{"formula": "gaseous V(SMe)4", "xc": "PBE0-D3(BJ)", "R(V-S), central atom-ligand [Å]": 2.202, "IAO net atomic charge on the central vanadium atom [e]": 0.91, "net Bader charge on the V center [e]": 1.59}
{"formula": "gaseous V(SH)4", "xc": "PBE0-D3(BJ)", "R(V-S), central atom-ligand [Å]": 2.211, "IAO net atomic charge on the central vanadium atom [e]": 0.96, "net Bader charge on the V center [e]": 1.63}
{"formula": "gaseous VS⁻", "case": "triplet, anion of: vanadium monosulfide", "xc": "ωB97X-D3(BJ)", "remark": "a ground state's spin is unsure", "V–S separation [Å]": 2.109}
{"formula": "gaseous V(SH)2", "case": "name: bis(sulfanyl)vanadium", "xc": "ωB97X-D3(BJ)", "V–S distance (center to ligand) [Å]": 2.311, "bond angle ∠(S–V–S) [deg]": 176}